Simulation summary

cubic TaRuCoZn [#216] by BLYP → N(E) within ~0.2 eV of E_F 0.178 states/eV per atom, ⟨v_F⟩ 3.670 10⁵ m/s
rhombohedral Nb2V3Fe [#166], osmium at the iron position (Os_Fe), 1 out of 4 by r²SCAN → lattice constant a 5.036 Å, cell parameter along the c axis 12.03 Å, ⟨d⟩ from the doped site to its 6 NNs 2.537 Å, relative change in volume per atom 1.403 %
orthorhombic Y2Ni3B6 [#65], (010) surface, 8.6 Å thick film by r²SCAN → mean nearest-neighbour (NN) spacing 1.953 Å, slab thickness between the outermost nuclei 7.895 Å, minimum interatomic distance 1.648 Å
zinc-blende InP [F-43m], (110) surface, 18.7 Å film by WC (remark: doubtful: it includes the strain energy of another functional's geometry) → surface energy 0.72 J/m^2; vs experiment: surface energy 0.86 J/m² ((110) face, fracture surface energy)
TaV5Ni2 [P-4m2] by PET-OMat-S (machine-learned potential) → arithmetic mean of the Voigt and Reuss shear moduli 91.94 GPa, aggregate Young's modulus Y (VRH) 236.1 GPa, maximum zone-centre vibrational frequency of the computational cell 357.8 cm^-1, enthalpy of mixing ΔH_mix from the Pm-3n end members Ta3Ni and V3Ni 24.09 meV per atom, Poisson's ratio ν_H in the Hill approximation 0.284, polycrystalline P-wave velocity 5.947 km/s
tetragonal SrCaCr2O8 [#119], (100) surface, 7.4 Å thick film by HSEsol → calculated VBM–CBM gap 4.19 eV
SrCa3Pt8 [Cm] by r2SCAN+SOC → N(E) within ~0.4 eV of E_F 0.539 states/eV per atom
AuNbS3 [P21/m], sheet, 1 layer by TASK → conduction band minimum below the vacuum level 5.17 eV